BiI₃/MoSe₂ bilayer / r2SCAN+rVV10 with HSE06 band edges (remark: this method failed a lab check: barrier for holes) / band offset VBM(MoSe₂) − VBM(BiI₃): 1.19 eV
SnSe₂/ZrS₂ bilayer / r2SCAN+rVV10 with HSE06 band edges (remark: this method failed a lab check: barrier for holes) / band offset VBM(ZrS₂) − VBM(SnSe₂): -0.456 eV
InOBr/Mo₀.₅W₀.₅Se₂ bilayer / r2SCAN+rVV10 with HSE06 band edges (remark: this method failed a lab check: barrier for holes) / band offset VBM(Mo₀.₅W₀.₅Se₂) − VBM(InOBr): 2.49 eV
CaI₂/WTeS bilayer / r2SCAN+rVV10 with HSE06 band edges (remark: this method failed a lab check: barrier for holes) / band offset VBM(WTeS) − VBM(CaI₂): 1.05 eV